First-principles data

Crystal  System  Method  Remark  Reaction energy of passivation with H₂ as the atomic reservoir, EF at midgap of amorphous InGaZnO₄ (negative if exothermic) [eV]
Ge on Ga's site with added H near the interface of amorphous SiO2 on amorphous InGaZnO4 (model 2)  4.1 Å into the amorphous InGaZnO4 from interface 1  HISS  one site in one model; not checked against measurements  -1.75